rVV10 predicts that Zr3Ti3Te4 (Amm2) has an incompressibility of 48 GPa.